compound, symmetry, system, theory, result
Zr2As, I4/mmm, at 8 GPa, DFT-PBEsol, D(E) averaged from about 0.2 eV below to about 0.2 eV above EF 0.554 states/eV per atom
Mo2Zn, No. 164, -, DFT (LDA), "D(E) averaged from about 0.2 eV below to about 0.2 eV above EF 0.397 states/eV per atom; mean carrier speed at the Fermi energy 5.884 10⁵ m/s; polarization-averaged intraband plasma energy 5.069 eV; in-plane Drude plasma frequency 5.327 eV; bare c-axis plasma frequency ωp,c 4.511 eV; directionally averaged resistivity–mean free path product 12.76 10⁻¹⁶ Ω m²"
Au4Al3, No. 139, -, TASK, D(E) averaged from about 0.2 eV below to about 0.2 eV above EF 0.126 states/eV per atom
WRu4Al3, No. 139, -2.25% uniaxial strain along [100], DFT (r2SCAN), D(E) averaged from about 0.2 eV below to about 0.2 eV above EF 0.288 states/eV per atom; uniaxial tensile stress (negative in compression) -8.142 GPa
Sc3NiAl5, P-62m, on the lattice of La3NiAl5, DFT (r2SCAN), D(E) averaged from about 0.2 eV below to about 0.2 eV above EF 0.412 states/eV per atom
Ru2RhAl3, P4/mmm, -, DFT (r2SCAN), D(E) averaged from about 0.2 eV below to about 0.2 eV above EF 0.574 states/eV per atom
LaRuCoAs2, No. 119, -, DFT (r2SCAN), "D(E) averaged from about 0.2 eV below to about 0.2 eV above EF 0.449 states/eV per atom; polarization-averaged intraband plasma energy 3.591 eV; in-plane Drude plasma frequency 3.345 eV; bare c-axis plasma frequency ωp,c 4.037 eV; directionally averaged resistivity–mean free path product 18.59 10⁻¹⁶ Ω m²; ρ0λ within the basal plane 22.76 10⁻¹⁶ Ω m²"
TiTa2W3, No. 123, -, DFT (r2SCAN), "D(E) averaged from about 0.2 eV below to about 0.2 eV above EF 1.027 states/eV per atom; polarization-averaged intraband plasma energy 7.355 eV; in-plane Drude plasma frequency 7.620 eV; bare c-axis plasma frequency ωp,c 6.795 eV; directionally averaged resistivity–mean free path product 5.639 10⁻¹⁶ Ω m²; ρ0λ within the basal plane 5.129 10⁻¹⁶ Ω m²"
Zr4PdAg, No. 65, -, r²SCAN+SOC, D(E) averaged from about 0.2 eV below to about 0.2 eV above EF 0.494 states/eV per atom
SrScAs, No. 129, -, DFT (r2SCAN), "D(E) averaged from about 0.2 eV below to about 0.2 eV above EF 0.703 states/eV per atom; polarization-averaged intraband plasma energy 2.053 eV; in-plane Drude plasma frequency 1.635 eV; bare c-axis plasma frequency ωp,c 2.701 eV; directionally averaged resistivity–mean free path product 35.43 10⁻¹⁶ Ω m²; ρ0λ within the basal plane 44.12 10⁻¹⁶ Ω m²"
NbCo2Cu, No. 225, -1.5% biaxial strain in the (001) plane, SCAN, D(E) averaged from about 0.2 eV below to about 0.2 eV above EF 0.314 states/eV per atom; mean carrier speed at the Fermi energy 3.487 10⁵ m/s; strain energy Es 2.169 meV atom⁻¹; mean in-plane stress σ∥ (positive = tensile) -1.493 GPa
BaMgYWO6, Cm, -, DFT (r2SCAN), D(E) averaged from about 0.2 eV below to about 0.2 eV above EF 0.499 states/eV per atom